Computed values

r2SCAN+rVV10 predicts that the (1 1 2) face of SnGa2MgN4 [I-42m] (remark: may be polar) has a surface formation energy of 2.25 J/m^2.

r2SCAN+rVV10 gives ZnBe2Te3 [Imm2] a ΔHf of -0.48 eV atom⁻¹.

HSE06 gives ordered ZnSe0.75S0.25 [P-43m] a V/N of 22.3 Å³/atom.

r²SCAN gives a dilute Rh impurity in α-Zr5Si4 a dissolution energy of rhodium of -0.25 eV, a solution enthalpy ΔH_sol of Rh at the solid solubility limit of 1.26 eV and a change in crystal volume on incorporating a single rhodium impurity of -11.4 Å3.

r²SCAN gives AlV64Si31C32 [P-6m2] a ΔHf of -0.59 eV atom⁻¹.

r2SCAN+rVV10 gives Ge3Se4 [C2/m] a net magnetic moment μ of 0.00 μ_B/atom.

r²SCAN predicts that the (20-21) face of Ga2Ir3Y [P6/mmm] has a r2SCAN-calculated energy of nondissociative adsorption of H2O of -1.16 eV.

r²SCAN predicts that Al2Ho2SrO7 [I4/mmm] has an incompressibility of 194 GPa.

r²SCAN gives a dilute Cr solute in Hf6Al2N [Fm-3m] a dissolution energy of chromium of 0.38 eV, a solution enthalpy ΔH_sol of Cr at the solid solubility limit of 0.38 eV and a change in crystal volume on incorporating a single chromium impurity of 0.7 Å3.

r2SCAN+rVV10 predicts that ordered MoSe0.5S1.5 [P3m1] has a net magnetic moment μ of 0.00 μ_B/atom.

r2SCAN+rVV10 gives Cu2MgGeTe4 [I-42m] (elements: metals) a minimum site-exchange energy of two unlike atoms of 0.20 eV.

HSE06 with spin-orbit coupling where it matters, at 300 K predicts that pyrochlore scandium digermanate has a m*_DOS,e (HSE06) of 5.91 mₑ.

r2SCAN+U with 5 eV on Ni predicts that the (1 0 -3) face of Ni3Na2O5 [P-1] (on: cation, u: Ni 5) has an adsorption energy of CO at a cation site of -0.37 eV, an adsorption energy of H2O at a cation site of -0.70 eV and an E_ads(CO) − E_ads(H2O) on a metal or metalloid ion of 0.33 eV.

r²SCAN gives the (010) surface of GdBO3 [C2/c] a surface formation energy of 0.86 J/m^2.

r2SCAN+rVV10 predicts that CrGa11Se30 [P1] (remark: the magnetic order is undecided) has a net magnetic moment μ of 0.07 μ_B/atom.

In experiments on BaS (Fm-3m), the density is 4.25 g/cm³ (cubic, 298 K) and the cohesive energy is 226 kcal/mol (298 K). r²SCAN gives rock-salt BaS [Fm-3m] a mass density of 4.24 g/cm³ and a cohesion energy of 4.92 eV atom⁻¹.